Q: What does HSE give for Ag2Cu7 in C2/m (remark: doubtful: it includes the strain energy of another functional's geometry)?
A: The energy of formation is 0.1 eV per atom.

Task: estimate the vdW-DF-C09 result for LaIrAuGa2 in P4/nmm (remark: doubtful: it includes the strain energy of another functional's geometry).
Answer: energy of formation -0.6 eV per atom